Relaxed structures from a DFT study of the reaction Si-Si + HCl → Si-Cl + H-Si of one molecule with one Si-Si bond in amorphous SiOₓ with x = 1.5 (modelled as Si44O66)

They can include metastable forms, forms that only their symmetry keeps from distorting, and reference structures, such as a clean host or a free molecule. Many lattices were held, and may come from another functional. Learned potentials proposed many of the starting structures, and made any amorphous part.

A cell of the film with the gas or its products, at a minimum along the reaction's path (1 Cl, 1 H, 66 O and 44 Si atoms), relaxed in r2SCAN+rVV10:
112
Lattice="12.0841 -0.2065 0.1246 -0.2069 12.0452 -0.0414 0.1246 -0.0413 11.9298" pbc="T T T"
Si 6.664 8.299 0.123
O 4.535 4.941 0.276
Si 9.641 11.173 0.472
Si 4.12 3.406 0.56
Si 3.213 8.494 0.65
O 10.493 3.807 0.922
Si 8.784 8.234 1.041
O 2.581 3.362 1.062
Si 0.678 7.099 1.121
O 1.092 5.543 1.22
O 9.406 9.733 1.168
O 1.928 8.034 1.52
O 9.853 0.283 1.613
O 5.111 2.928 1.757
Si 5.192 8.734 1.783
Si 1.653 4.266 2.035
O 11.52 7.188 2.218
Si 10.842 3.271 2.449
O 5.573 10.202 2.383
O 0.393 3.338 2.477
O 8.922 7.579 2.522
O 5.519 7.519 2.827
Si 10.017 1.15 2.962
Si 5.6 3.302 3.286
Si 10.282 7.089 3.277
O 3.565 11.683 3.295
O 5.857 4.939 3.458
O 8.581 1.469 3.631
Si 5.07 11.136 3.582
O 6.256 0.344 3.814
Si 5.23 6.375 3.908
O 10.863 0.257 4.018
Si 2.604 4.893 4.03
O 3.597 6.241 4.026
Si 10.226 4.925 4.09
Si 7.07 1.721 4.158
O 1.068 11.732 4.161
H 2.708 7.769 4.263
O 2.757 1.819 4.441
Cl 1.996 8.857 4.382
Si 2.767 0.208 4.477
O 10.641 8.068 4.515
Si 3.768 3.061 4.748
O 5.032 10.233 4.937
O 11.547 5.1 5.044
Si 11.731 11.74 5.03
O 9.008 4.549 5.145
O 5.806 6.882 5.314
Si 0.903 4.965 5.551
O 11.282 10.338 5.672
Si 10.762 8.826 5.935
O 3.139 11.794 5.896
O 0.077 0.971 6.136
O 0.792 3.525 6.299
Si 4.338 10.765 6.324
O 10.324 2.634 6.385
O 4.077 3.184 6.352
Si 7.156 2.192 6.494
Si 9.011 3.611 6.495
O 1.308 6.128 6.578
O 7.911 10.439 6.792
Si 11.8 2.201 6.889
Si 6.182 7.161 6.854
O 7.638 7.851 6.93
O 11.805 8.052 6.947
Si 8.735 9.045 7.103
O 5.506 11.604 7.094
O 7.897 0.951 7.315
Si 1.015 7.467 7.413
O 2.353 8.353 7.399
Si 5.089 2.835 7.59
O 6.304 5.723 7.563
O 5.035 8.032 7.607
Si 7.046 11.558 7.587
Si 3.76 9.054 7.736
O 9.199 4.457 7.876
O 11.893 2.061 8.488
O 4.359 1.786 8.618
Si 5.772 4.726 8.728
O 0.802 6.958 8.929
O 10.931 10.332 9.117
O 3.651 9.647 9.244
O 7.057 11.34 9.185
Si 9.598 9.323 9.255
Si 8.661 4.666 9.396
O 7.105 4.233 9.554
Si 0.402 1.632 9.734
O 4.754 5.559 9.692
O 8.761 6.258 9.683
O 2.007 1.938 9.864
Si 3.579 1.542 10.021
O 1.264 10.619 10.001
Si 11.9 11.158 10.146
Si 12.004 6.38 10.341
Si 9.912 7.252 10.288
Si 2.852 10.532 10.337
Si 7.87 10.463 10.274
O 3.682 -0.02 10.42
O 9.551 3.799 10.438
O 11.964 4.783 10.695
O 6.784 9.414 10.885
O 11.666 2.206 11.038
O 4.315 2.438 11.167
Si 4.851 6.146 11.198
Si 10.945 3.642 11.26
O 6.319 6.813 11.413
O 8.514 11.45 11.403
O 3.707 7.256 11.497
O 0.543 7.378 11.492
O 11.184 11.064 11.616
O 3.035 9.825 11.773
O 9.757 7.278 11.929

A cell of the film with the gas or its products, at a minimum along the reaction's path (1 Cl, 1 H, 66 O and 44 Si atoms), relaxed in r2SCAN+rVV10:
112
Lattice="12.0841 -0.2065 0.1246 -0.2069 12.0452 -0.0414 0.1246 -0.0413 11.9298" pbc="T T T"
Si 6.679 8.224 0.324
Si 4.159 3.315 0.411
Si 3.273 8.497 0.59
Si 9.588 11.115 0.646
O 2.561 3.406 0.659
O 10.437 4.066 0.73
Si 0.7 7.207 1.085
O 1.163 5.658 1.152
Si 8.81 8.143 1.183
O 9.332 9.68 1.343
O 1.879 8.27 1.372
Si 1.637 4.22 1.699
O 9.711 0.227 1.775
O 5.004 2.984 1.763
Si 5.109 8.646 1.923
O 0.354 3.314 2.048
Si 10.819 3.401 2.193
O 11.582 7.291 2.233
O 5.49 10.148 2.448
O 9.035 7.431 2.633
Si 9.95 1.357 2.887
H 2.472 4.418 2.879
O 5.088 7.47 3.062
Si 5.504 3.392 3.283
O 3.579 11.824 3.291
Si 10.453 7.1 3.393
O 5.917 5.001 3.47
O 8.552 1.718 3.619
Si 5.061 11.202 3.572
O 6.329 0.358 3.714
Cl 1.968 6.962 3.881
O 10.972 0.738 3.979
Si 7.016 1.783 4.145
Si 10.502 4.858 4.057
O 1.064 11.815 4.112
Si 5.466 6.397 4.199
Si 2.744 0.354 4.442
O 2.668 1.971 4.356
O 10.735 8.156 4.594
Si 3.637 3.238 4.707
O 11.925 4.512 4.818
Si 11.943 -0.049 4.981
Si 2.784 5.378 4.957
O 4.997 10.364 4.961
O 9.281 4.468 5.1
O 6.531 7.104 5.19
O 4.248 6.071 5.253
O 11.037 10.642 5.454
Si 10.718 9.119 5.9
O 3.105 11.937 5.87
Si 0.778 4.994 6
O 0.23 1.139 6.085
O 3.988 3.179 6.316
Si 4.234 10.835 6.326
Si 7.118 2.245 6.494
Si 9.056 3.607 6.476
O 10.285 2.536 6.613
O 0.224 6.326 6.723
Si 6.359 7.281 6.802
O 0.67 3.661 6.912
O 7.833 10.577 6.893
O 2.351 8.05 6.986
O 11.888 8.649 6.966
Si 11.775 2.158 7.106
Si 8.756 9.25 7.2
O 7.712 8.004 7.283
O 5.033 8.082 7.319
O 5.36 11.552 7.256
O 6.347 5.792 7.415
Si 0.807 7.692 7.366
O 7.685 1.038 7.486
Si 5.053 2.941 7.529
Si 3.64 8.932 7.484
Si 6.904 11.609 7.742
O 9.167 4.608 7.756
O 11.812 1.674 8.63
O 4.39 1.881 8.578
Si 5.79 4.848 8.61
O 0.815 7.379 8.952
O 3.352 9.408 9.016
Si 8.667 4.742 9.294
Si 9.592 9.429 9.344
O 6.952 11.316 9.335
O 7.109 4.303 9.437
O 10.914 10.441 9.369
O 4.84 5.778 9.557
O 8.754 6.306 9.694
Si 3.637 1.439 9.939
Si 0.455 1.568 9.915
O 2.065 1.873 9.888
O 3.52 11.875 10.019
O 9.615 3.817 10.234
Si 2.861 10.408 10.196
O 1.245 10.543 10.231
Si 11.996 6.546 10.269
Si 9.873 7.324 10.307
Si 7.812 10.445 10.407
Si 11.921 11.145 10.442
O 12.002 4.915 10.482
O 11.778 2.367 11.08
Si 10.989 3.785 11.102
Si 4.913 6.131 11.137
O 6.789 9.405 11.137
O 4.424 2.149 11.183
O 6.35 6.8 11.487
O 0.483 7.459 11.476
O 8.529 11.418 11.507
O 3.716 7.137 11.569
O 3.347 9.782 11.595
O 4.811 4.73 11.915
O 11.189 11.013 11.899
O 9.754 7.309 11.953

A cell of the film after the reaction (1 Cl, 1 H, 66 O and 44 Si atoms), relaxed in r2SCAN+rVV10:
112
Lattice="12.0841 -0.2065 0.1246 -0.2069 12.0452 -0.0414 0.1246 -0.0413 11.9298" pbc="T T T"
Si 6.668 8.179 0.32
Si 4.284 3.371 0.571
Si 3.268 8.585 0.58
Si 9.549 11.126 0.643
O 10.443 4.048 0.721
Si 1.524 4.124 1.14
Si 0.804 7.109 1.178
Si 8.804 8.162 1.202
O 1.827 8.355 1.277
O 9.266 9.717 1.386
O 2.94 3.408 1.494
O 5.479 3.065 1.634
O 1.511 5.692 1.551
O 9.639 0.289 1.714
Si 5.111 8.62 1.925
O 0.391 3.349 1.997
Si 10.846 3.389 2.194
O 11.629 7.202 2.256
O 5.577 10.079 2.502
O 9.068 7.437 2.636
Si 9.981 1.33 2.885
O 5.074 7.393 3.009
Si 5.687 3.401 3.246
O 3.653 11.766 3.264
Si 10.475 7.071 3.398
O 6.081 5.002 3.517
Si 5.135 11.166 3.591
O 6.396 0.333 3.716
O 8.639 1.682 3.724
O 11.027 0.598 3.877
Cl 1.983 7.149 4.018
Si 10.5 4.842 4.07
O 1.131 11.767 4.08
Si 7.085 1.743 4.202
O 2.723 1.94 4.22
Si 5.501 6.378 4.186
Si 2.803 0.335 4.379
Si 3.669 3.239 4.487
O 10.76 8.127 4.599
O 11.927 4.51 4.821
Si 2.774 5.392 4.814
Si 12.001 -0.107 4.934
O 5.043 10.364 5
O 9.28 4.479 5.128
O 4.266 5.989 5.189
O 6.486 7.186 5.18
O 11.136 10.591 5.472
O 3.356 -0.064 5.873
Si 10.737 9.085 5.908
O 0.236 1.14 6
Si 0.835 4.95 5.968
O 3.989 3.22 6.13
Si 4.248 10.873 6.333
Si 7.088 2.256 6.538
Si 9.049 3.605 6.496
O 10.292 2.542 6.589
O 0.332 6.262 6.756
Si 6.328 7.356 6.792
O 0.717 3.611 6.871
O 7.87 10.66 6.891
O 11.839 8.557 7.017
Si 11.786 2.136 7.053
O 2.332 8.108 7.093
Si 8.758 9.3 7.176
O 5.004 8.137 7.335
O 7.679 8.085 7.265
O 5.364 11.603 7.266
Si 4.953 3.015 7.444
O 6.33 5.869 7.404
Si 0.808 7.649 7.428
Si 3.625 9.003 7.53
O 7.65 1.1 7.594
O 9.148 4.571 7.809
Si 6.906 11.641 7.767
O 11.799 1.61 8.563
O 4.238 2.063 8.586
Si 5.708 4.91 8.551
O 0.785 7.307 9.012
O 3.389 9.518 9.058
Si 8.572 4.708 9.323
Si 9.593 9.384 9.324
O 6.927 11.262 9.338
O 6.997 4.323 9.393
O 10.936 10.362 9.392
O 4.772 5.813 9.537
O 8.738 6.258 9.766
Si 0.358 1.524 9.888
Si 3.537 1.572 9.97
O 1.946 1.934 9.951
O 3.684 -0.039 10.071
Si 2.884 10.512 10.236
O 9.394 3.715 10.313
O 11.793 4.76 10.288
Si 11.954 6.399 10.282
Si 9.874 7.296 10.322
O 1.261 10.562 10.296
Si 7.807 10.395 10.393
Si 11.905 11.111 10.464
O 11.561 2.238 11.036
Si 10.829 3.684 11.067
Si 4.852 6.178 11.116
O 6.793 9.352 11.127
O 4.246 2.279 11.268
O 6.327 6.756 11.485
O 3.716 7.263 11.511
O 8.511 11.39 11.475
H 1.462 3.98 11.623
O 0.543 6.998 11.557
O 3.404 9.912 11.638
O 4.617 4.812 11.925
O 11.16 10.994 11.917
O 9.792 7.394 11.964

A cell of the film with the gas or its products, at a minimum along the reaction's path (1 Cl, 1 H, 66 O and 44 Si atoms), relaxed in r2SCAN+rVV10:
112
Lattice="12.1691 0.0529 -0.1121 0.053 12.0625 -0.1557 -0.1116 -0.1557 11.8774" pbc="T T T"
O 2.226 5.994 0.078
O 0.807 0.364 0.218
O 2.914 10.926 0.323
Cl 0.536 2.939 0.448
O 3.242 1.431 0.611
H 0.391 4.214 0.607
Si 1.88 7.493 0.616
O 0.281 7.799 0.649
O 5.539 7.317 0.701
O 8.737 10.973 0.759
Si 11.259 6.783 0.901
Si 2.217 0.258 1.028
O 6.916 0.949 1.177
O 7.678 4.875 1.454
O 12.088 5.53 1.571
Si 7.89 11.91 1.762
O 10.177 7.289 1.984
O 2.461 7.666 2.124
Si 5.481 7.058 2.318
O 1.965 0.278 2.633
O 6.909 10.91 2.563
O 8.913 0.633 2.818
O 2.382 5.149 2.844
Si 7.302 5.644 2.849
Si 3.288 6.529 2.98
O 5.68 8.547 3.013
O 8.299 8.688 3.002
Si 0.749 5.181 3.059
Si 9.083 7.265 3.209
O 10.796 2.481 3.357
Si 6.951 9.502 3.354
Si 9.832 1.296 3.943
O 6.859 4.489 3.944
O 0.487 6.522 3.937
Si 12.056 3.342 3.961
O 1.219 2.371 4.129
Si 1.744 0.829 4.165
O 10.777 0.139 4.591
O 3.409 6.857 4.567
O 5.078 2.662 4.928
O 7.001 9.877 4.919
O 3.162 0.847 4.952
O 8.813 1.918 5.03
Si 6.035 3.948 5.242
Si 10.113 7.182 5.336
O 0.824 8.789 5.279
O 5.588 0.067 5.439
Si 0.268 7.252 5.361
Si 0.009 -0.061 5.545
O 11.608 3.812 5.456
Si 4.551 1.292 5.638
O 5.131 5.18 5.788
O 9.726 5.661 5.856
Si 4.218 6.522 5.948
Si 6.345 10.855 6.04
O 5.193 7.79 6.255
O 9.459 8.337 6.3
O 7.081 3.409 6.359
Si 0.566 9.976 6.371
Si 8.387 2.457 6.491
Si 10.583 4.461 6.531
O 1.121 6.461 6.491
O 11.966 0.948 6.768
O 9.575 3.348 7.105
Si 5.141 9.172 7.188
O 1.938 10.3 7.196
O 4.416 1.472 7.258
O 11.626 9.482 7.334
O 9.357 10.799 7.303
O 8.15 1.204 7.475
Si 2.433 6.527 7.47
Si 10.016 9.317 7.488
Si 7.963 11.661 7.521
O 11.434 5.037 7.762
O 3.164 3.573 8.131
Si 3.009 9.462 8.102
O 2.003 1.193 8.18
Si 0.402 1.214 8.347
O 2.4 7.954 8.283
Si 3.38 1.991 8.389
O 12.043 2.695 8.753
Si 2.341 4.76 8.958
O 7.698 8.024 9.04
Si 0.073 4.237 9.073
Si 6.209 8.668 9.192
Si 9.269 8.241 9.41
O -0.021 0.129 9.455
O 3.142 10.112 9.598
O 9.929 6.792 9.663
Si 7.395 11.342 9.77
O 3.844 1.75 9.918
O 5.308 7.577 9.994
O 6.347 10.078 10.013
O 11.536 4.829 10.312
O 6.614 0.634 10.437
O 0.739 10.06 10.643
Si -0.027 11.488 10.747
Si 10.294 5.728 10.833
O 9.405 9.069 10.814
O 6.515 5.397 10.965
Si 2.319 9.827 10.969
O 10.597 11.403 11.021
O 9.041 4.755 11.131
Si 3.302 5.136 11.054
Si 5.258 6.425 11.137
Si 9.168 10.66 11.128
O 2.516 8.306 11.446
Si 4.087 2.123 11.496
O 7.257 2.903 11.497
Si 6.337 1.59 11.719
O 3.76 3.705 11.723
Si 7.583 4.455 11.737

A cell of the film with the gas or its products, at a minimum along the reaction's path (1 Cl, 1 H, 66 O and 44 Si atoms), relaxed in r2SCAN+rVV10:
112
Lattice="12.1691 0.0529 -0.1121 0.053 12.0625 -0.1557 -0.1116 -0.1557 11.8774" pbc="T T T"
O 2.255 6.058 0.035
O 0.81 0.626 0.089
O 2.893 11.103 0.28
O 3.191 1.623 0.621
Cl 10.419 2.517 0.584
Si 1.88 7.521 0.641
O 5.547 7.351 0.696
O 0.271 7.733 0.704
O 8.763 10.992 0.771
Si 11.304 6.647 0.936
Si 2.171 0.429 0.97
O 6.949 0.978 1.197
O 7.703 4.884 1.427
O 12.141 5.38 1.547
Si 7.917 11.925 1.776
O 10.211 7.155 2.015
O 2.477 7.654 2.147
Si 5.501 7.059 2.31
O 1.885 0.408 2.571
O 6.939 10.904 2.559
O 2.432 5.118 2.833
Si 7.31 5.628 2.833
O 8.931 0.629 2.86
Si 0.793 5.122 3.039
Si 3.315 6.51 2.978
O 5.72 8.537 3.025
O 8.339 8.664 2.967
Si 9.096 7.227 3.214
Si 7 9.49 3.343
O 10.892 2.403 3.448
O 6.856 4.462 3.915
O 0.517 6.472 3.914
Si 9.877 1.241 3.992
Si 12.108 3.335 4.042
Si 1.768 0.837 4.154
O 1.289 2.392 4.282
O 10.791 0.042 4.606
O 3.442 6.836 4.566
O 3.217 0.769 4.885
O 5.085 2.639 4.918
O 7.067 9.87 4.908
O 8.88 1.887 5.08
Si 6.048 3.923 5.225
O 0.838 8.765 5.243
Si 0.288 7.223 5.326
Si 10.126 7.186 5.339
Si 0.107 11.962 5.363
O 5.642 0.059 5.456
O 11.606 3.865 5.494
Si 4.571 1.259 5.619
O 5.157 5.158 5.789
O 9.71 5.69 5.908
Si 4.248 6.505 5.947
Si 6.404 10.838 6.037
O 7.101 3.383 6.335
O 5.223 7.77 6.263
O 9.509 8.367 6.296
Si 0.625 9.945 6.353
Si 8.413 2.451 6.515
O 1.139 6.465 6.482
Si 10.576 4.494 6.572
O 12.031 0.964 6.706
O 9.578 3.367 7.142
O 4.395 1.455 7.234
Si 5.203 9.155 7.194
O 2.01 10.25 7.16
O 11.687 9.479 7.33
O 9.414 10.808 7.34
O 8.177 1.207 7.512
Si 2.455 6.518 7.457
Si 10.077 9.323 7.498
Si 8.008 11.657 7.538
O 11.43 5.066 7.805
O 3.118 3.543 8.111
Si 3.06 9.441 8.119
O 2.025 1.125 8.238
Si 0.42 1.203 8.305
O 2.451 7.931 8.297
Si 3.383 1.972 8.387
O 12.091 2.696 8.708
Si 2.348 4.761 8.944
Si 0.085 4.235 9.083
O 7.782 7.998 9.092
Si 6.295 8.661 9.188
O 12.057 0.19 9.271
Si 9.36 8.245 9.437
O 3.132 10.118 9.605
O 10.076 6.824 9.707
Si 7.428 11.352 9.783
O 3.886 1.786 9.914
O 5.346 7.609 9.98
O 6.401 10.072 10.009
O 11.508 4.679 10.351
O 6.619 0.625 10.46
O 0.73 10.179 10.686
Si -0.041 11.605 10.726
Si 10.329 5.689 10.847
O 9.477 9.11 10.82
O 8.988 4.809 11.03
Si 3.325 5.198 11.017
O 6.487 5.41 10.961
Si 2.305 9.921 10.99
Si 5.265 6.47 11.127
Si 9.202 10.691 11.143
O 10.606 11.476 11.052
H 10.274 2.609 11.204
Si 4.117 2.193 11.487
O 7.24 2.925 11.456
O 2.479 8.422 11.535
Si 6.354 1.599 11.731
O 3.826 3.783 11.686
Si 7.572 4.475 11.708

A cell of the film with the gas or its products, at a minimum along the reaction's path (1 Cl, 1 H, 66 O and 44 Si atoms), relaxed in r2SCAN+rVV10:
112
Lattice="12.1691 0.0529 -0.1121 0.053 12.0625 -0.1557 -0.1116 -0.1557 11.8774" pbc="T T T"
O 4.005 3.969 -0.062
Si 7.467 4.616 -0.003
O 2.219 6.071 0.083
O 0.77 0.558 0.261
O 2.92 11.098 0.269
O 3.208 1.603 0.666
O 5.696 7.375 0.746
Si 1.861 7.547 0.671
O 0.256 7.749 0.727
O 8.704 10.887 0.806
Si 11.31 6.638 0.923
Si 2.2 0.398 1.026
O 6.943 0.92 1.167
O 12.122 5.359 1.542
O 7.131 4.697 1.574
Si 7.917 11.901 1.784
O 10.199 7.153 1.996
O 2.456 7.678 2.178
Si 5.493 7.125 2.361
O 1.983 0.335 2.632
O 6.966 10.928 2.649
O 8.96 0.668 2.78
O 2.441 5.11 2.787
Si 7.189 5.615 2.93
Si 0.804 5.085 3.017
Si 3.313 6.506 2.952
O 8.284 8.6 3.039
O 5.661 8.615 3.056
Si 9.074 7.159 3.19
O 10.869 2.452 3.434
Si 6.984 9.497 3.405
O 0.541 6.429 3.902
Si 9.866 1.269 3.955
Si 12.118 3.321 4.055
O 6.832 4.55 4.128
Si 1.778 0.791 4.191
O 1.271 2.337 4.272
O 3.501 6.76 4.547
O 10.783 0.063 4.555
O 3.198 0.757 4.977
O 5.031 2.678 5.005
O 7.031 9.884 4.968
O 8.844 1.874 5.05
Si 10.13 7.123 5.325
Si 0.292 7.158 5.317
O 0.914 8.668 5.254
Si 0.086 11.869 5.31
Si 6.015 3.929 5.382
O 11.663 3.842 5.525
O 5.629 0.118 5.592
Si 4.528 1.298 5.716
O 5.128 5.147 6
O 9.795 5.658 5.986
Si 4.254 6.527 5.97
Si 6.386 10.857 6.102
O 9.496 8.325 6.247
O 5.215 7.806 6.265
Si 0.602 9.873 6.306
O 7.075 3.306 6.437
Si 8.427 2.412 6.519
O 1.111 6.372 6.49
Si 10.654 4.447 6.648
O 12.039 0.722 6.743
O 9.589 3.336 7.118
O 1.954 10.273 7.137
Si 5.148 9.18 7.218
O 4.299 1.557 7.312
O 11.677 9.396 7.292
Si 2.447 6.556 7.415
O 9.415 10.735 7.36
O 8.255 1.151 7.508
Si 10.067 9.244 7.475
Si 8.036 11.619 7.568
O 11.474 4.961 7.934
Si 2.992 9.464 8.103
O 2.817 3.522 8.204
Si 0.367 1.083 8.328
O 2.368 7.955 8.27
O 1.979 1.034 8.366
O 11.948 2.612 8.407
Si 3.268 1.979 8.484
Si 2.508 4.904 9
O 7.717 8.074 9.063
Si 11.923 3.998 9.224
Si 6.224 8.702 9.218
O 11.987 0.201 9.4
H 0.999 5.072 9.37
Si 9.301 8.22 9.425
O 3.061 10.124 9.594
O 9.855 6.744 9.764
Si 7.418 11.36 9.807
O 3.898 1.874 9.962
O 5.318 7.627 10.036
O 6.348 10.111 10.037
O 10.761 4.348 10.278
O 6.612 0.656 10.429
Si 12.085 11.659 10.738
O 9.488 9.124 10.775
O 0.689 10.178 10.757
O 6.361 5.332 10.938
Cl 1.022 3.108 10.95
Si 10.114 5.665 10.95
Si 2.275 9.924 11.001
Si 3.347 5.211 11.162
Si 5.256 6.504 11.2
Si 9.175 10.677 11.181
O 10.563 11.502 11.201
O 7.303 2.902 11.481
O 2.469 8.424 11.546
Si 4.121 2.217 11.551
Si 6.363 1.595 11.728
O 8.79 5.113 11.664

A cell of the film after the reaction (1 Cl, 1 H, 66 O and 44 Si atoms), relaxed in r2SCAN+rVV10:
112
Lattice="12.1691 0.0529 -0.1121 0.053 12.0625 -0.1557 -0.1116 -0.1557 11.8774" pbc="T T T"
O 8.807 5.36 -0.011
O 0.778 0.598 0.107
Si 7.386 4.626 0.06
O 2.229 6.03 0.059
O 2.893 11.093 0.273
Si 1.848 7.497 0.638
O 3.171 1.612 0.7
O 0.237 7.669 0.677
O 5.869 7.39 0.835
O 8.934 11.057 0.759
Si 11.325 6.544 0.932
Si 2.149 0.4 0.984
O 6.918 0.856 1.075
O 6.959 4.651 1.617
O 0.015 5.246 1.665
Si 7.971 11.926 1.722
O 10.237 7.037 2.044
O 2.416 7.653 2.15
Si 5.521 7.136 2.423
O 7.093 10.851 2.541
O 1.836 0.334 2.576
O 8.885 0.782 2.782
O 2.488 5.101 2.805
Si 3.321 6.529 2.927
Si 0.855 5.071 3.044
Si 7.132 5.538 2.989
O 8.307 8.503 3.033
O 5.688 8.627 3.109
Si 9.072 7.05 3.204
O 10.89 2.456 3.424
Si 7.052 9.471 3.383
Si 9.839 1.315 3.949
O 0.578 6.41 3.93
Si 12.142 3.31 4.059
Si 1.729 0.753 4.157
O 6.791 4.441 4.159
O 1.282 2.315 4.302
O 10.716 0.062 4.526
O 3.485 6.854 4.505
O 3.179 0.651 4.877
O 7.112 9.909 4.932
O 8.855 1.965 5.052
O 4.945 2.617 5.131
Si 10.148 7.147 5.339
Si 0.291 7.182 5.316
O 0.953 8.677 5.281
Si 0.017 11.87 5.291
Si 5.932 3.887 5.425
O 11.653 3.83 5.52
O 5.611 0.053 5.555
Si 4.456 1.176 5.723
O 5.039 5.151 5.914
Si 4.175 6.545 5.946
Si 6.407 10.82 6.081
O 9.946 5.755 6.193
O 9.495 8.374 6.211
O 5.182 7.778 6.303
Si 0.599 9.889 6.319
Si 8.404 2.453 6.527
O 7.023 3.308 6.484
O 0.978 6.361 6.56
O 11.939 0.773 6.696
Si 10.713 4.429 6.686
O 9.555 3.402 7.126
O 1.954 10.331 7.127
Si 5.14 9.161 7.234
O 4.135 1.246 7.324
O 11.682 9.382 7.301
Si 2.37 6.548 7.408
O 9.433 10.74 7.397
O 8.276 1.158 7.475
Si 10.069 9.238 7.478
Si 8.044 11.627 7.544
O 11.642 4.641 8.013
Si 2.967 9.478 8.096
O 1.714 1.713 8.173
O 3.506 3.604 8.184
O 2.32 7.978 8.227
Si 0.248 1.079 8.299
Si 3.265 2.04 8.443
H 4.718 5.733 8.573
O 11.334 2.162 8.82
Si 3.386 5.095 8.851
O 7.703 8.109 9.089
O 0.334 11.92 9.185
Si 11.515 3.678 9.309
Si 6.206 8.733 9.26
Si 9.29 8.22 9.441
O 2.997 10.117 9.601
O 9.793 6.731 9.841
Si 7.399 11.408 9.766
O 3.664 1.687 9.977
O 6.329 10.174 10.022
O 5.335 7.725 10.181
O 6.602 0.728 10.336
O 10.356 4.214 10.265
Cl 0.985 3.578 10.616
O 9.505 9.189 10.741
Si -0.003 11.543 10.72
O 10.582 11.607 10.829
O 0.651 10.069 10.891
O 6.339 5.346 10.95
Si 9.994 5.616 11.012
Si 2.263 9.88 11.028
Si 9.216 10.766 11.077
Si 3.415 5.252 11.164
Si 5.296 6.56 11.305
Si 4.051 2.165 11.504
O 7.269 2.92 11.506
O 2.498 8.383 11.551
Si 6.328 1.597 11.679
O 3.824 3.764 11.731

A cell of the film with the gas or its products, at a minimum along the reaction's path (1 Cl, 1 H, 66 O and 44 Si atoms), relaxed in r2SCAN+rVV10:
112
Lattice="11.9118 0.0779 0.0449 0.0777 11.8658 0.1888 0.0449 0.1892 12.0088" pbc="T T T"
O 3.542 1.664 0.143
O 1.916 11.445 0.207
O 6.153 1.195 0.332
Si 9.869 3.17 0.313
O 6.137 8.746 0.283
O 3.043 5.079 0.632
O 8.763 4.317 0.71
O 1.772 7.358 0.833
O 5.111 3.548 0.942
Si 7.232 9.807 0.958
Si 8.56 5.888 1.086
O 9.969 6.737 1.077
Si 10.567 8.254 1.37
Si 2.09 10.554 1.56
Cl 10.977 11.469 1.598
Si 6.539 11.895 1.619
Si 4 4.42 1.741
Si 1.015 8.433 1.785
O 3.702 10.391 1.818
O 0.742 2.91 1.898
Si 11.052 2.786 2.255
O 7.674 0.616 2.39
O 7.851 6.047 2.54
H 11.94 11.622 2.486
O 4.755 5.524 2.641
O 9.756 8.836 2.671
O 3.127 3.569 2.797
Si 4.681 11.246 2.835
O 1.572 11.479 2.853
Si 8.172 9.16 3.047
O 3.822 0.7 3.189
Si 1.726 2.896 3.219
O 10.552 4.045 3.183
O 11.087 1.531 3.309
O 1.44 8.146 3.353
Si 2.257 0.682 3.707
Si 7.572 7.057 3.799
Si 8.129 0.16 3.901
O 4.92 10.251 4.115
O 8.066 10.393 4.14
Si 4.747 5.974 4.199
O 6.046 6.929 4.345
O 0.967 3.755 4.4
Si 10.249 0.86 4.55
O 3.337 6.693 4.544
Si 11.307 4.276 4.627
Si 2.389 8.011 4.675
O 11.198 5.872 4.853
O 7.137 0.946 4.958
O 8.598 6.623 4.99
O 4.909 4.751 5.231
Si 3.897 9.713 5.285
O 11.199 11.475 5.34
Si 10.06 6.714 5.638
O 10.617 8.241 5.72
O 8.467 3.15 5.792
Si 7.097 2.263 5.946
O 3.877 2.451 5.936
Si 10.067 2.741 5.921
O 1.374 7.934 5.965
Si 2.435 11.473 5.971
Si 5.139 3.468 6.169
O 4.884 9.044 6.406
Si 0.226 10.911 6.557
Si 11.912 8.648 6.651
Si 3.135 1.411 6.949
O 10.01 6.079 7.134
O 7.002 1.739 7.477
O 10.485 2.368 7.458
O 1.9 2.222 7.65
O 5.181 3.867 7.761
Si 5.303 8.998 7.96
O 11.654 11.789 7.952
O 8.987 0.268 8.15
O 4.226 1.014 8.101
O 11.604 7.949 8.107
O 6.914 9.074 8.188
Si 10.465 0.97 8.297
Si 10.383 6.917 8.475
O 4.732 7.651 8.641
Si 7.607 0.949 8.721
O 4.589 10.266 8.667
O 9.036 7.669 8.901
Si 1.842 2.864 9.137
O 0.562 3.82 9.273
Si 4.723 3.947 9.307
Si 4.881 11.727 9.268
O 3.118 3.82 9.389
Si 7.908 8.681 9.438
O 6.487 11.869 9.464
O 10.818 5.921 9.644
O 10.691 1.382 9.849
O 8.102 1.915 9.936
O 5.162 5.377 9.881
O 8.715 9.992 9.987
Si 4.788 6.93 10.106
O 1.854 1.627 10.185
O 5.325 2.852 10.363
Si 11.862 4.951 10.38
O 4.06 11.828 10.648
O 3.321 7.105 10.763
Si 9.403 1.552 10.867
O 1.084 5.77 11.029
Si 2.8 0.8 11.195
Si 6.646 7.768 11.216
O 11.088 4.111 11.495
Si 9.052 10.303 11.549
O 9.268 11.915 11.647
Si 2.316 6.416 11.821
Si 5.082 2.478 11.934
O 7.591 6.677 11.979
O 10.287 9.327 12.016
